DFT results

MnCdSSe (Pmm2, no. 25), non-spin-polarized by r2SCAN meta-GGA (remark: doubtful: it includes the strain energy of another functional's geometry) → energy difference ΔE with respect to the ferromagnetically initialised state 2353 meV per Mn atom
Ga2Cd2Y (I4/mmm, no. 139) by r2SCAN meta-GGA → E_form -0.24 eV/atom
InCo2Fe (P4/mmm, no. 123) by DFT (PBEsol) → M_orb for the most magnetic atomic species 0.063 Bohr magnetons
SnCl3Br (Pmn21) by HSE06+D3 (remark: doubtful: two programs disagree under rev-vdW-DF2) → a-axis length 8.072 Å
Rh3Mn2Sb (P-3m1, no. 164), -3% equibiaxial strain in (0001) by DFT (PBEsol) (remark: doubtful) → energy difference ΔE with respect to the unstrained lattice 30.69 meV per atom
Nb2TaTi3GeSi2 (Amm2, no. 38) by revTPSS → electronic DOS in a window of about ±0.4 eV centered on the Fermi energy 0.771 states/eV per atom
Ag2ScMg (P4/mmm, no. 123) by SG4 → electronic DOS in a window of about ±0.2 eV centered on the Fermi energy 0.584 states/eV per atom, average Fermi velocity 5.666 10⁵ m/s
AlCr3 (Pm-3n, no. 223) by DFT (PBEsol) → calculated E_gap 0.00 eV
Cu2Fe (P21/m, no. 11), applied [100]–[010] shear of +1.5% by DFT (PBEsol) (remark: not the ground state) → electronic DOS in a window of about ±0.4 eV centered on the Fermi energy 1.080 states/eV per atom, max. atomic spin moment ms 2.453 Bohr magnetons, energy difference ΔE with respect to the unstrained lattice 0.726 meV per atom, σ_shear 1.373 GPa
CoCeSb2 (P4/nmm, no. 129), +1.6% equibiaxial strain in (110) by PET-OMat-S (machine-learned potential) → energy difference ΔE with respect to the unstrained lattice 5.252 meV per atom, average in-plane stress (tensile positive) 2.201 GPa
SnW2Ta (Ama2, no. 40) by SCAN (remark: doubtful: it includes the strain energy of another functional's geometry) → E_form 0.17 eV/atom
Cd2Pb2Se3Te (P3m1), on the lattice of Cd2Hg2Se3Te by HSE06 hybrid DFT → calculated E_gap 1.19 eV
Cs2GeBr4 (I4/mmm, no. 139) by WC → E_form -1.62 eV/atom
C16H8N2 (P-1, no. 2), P = 2 GPa by HSE06+D3(BJ) → calculated minimum direct band gap 1.978 eV
Pd6CoFe (P4/mmm, no. 123), -2.25% equibiaxial strain in (001) by EAM (force field) → average volume per atom 13.8 Å³ per atom
Co2AlSi2 (P-3m1), -1% biaxial strain in the (0001) plane by WC → electronic DOS in a window of about ±0.2 eV centered on the Fermi energy 0.281 states/eV per atom